| formula | case | method | lowest of the three S normal-mode frequencies in a rigid host [cm-1] | second lowest of the three S normal-mode frequencies in a rigid host [cm-1] | highest of three vibrational eigenfrequencies with only the S atom free to move [cm-1] |
|---|---|---|---|---|---|
| S absorbed interstitially just under the (110) surface of Ta | S in its lowest-energy position at 2.15–4.3 Å depth, 1.6 atoms nm⁻² | rev-vdW-DF2 | 374 | 379 | 547 |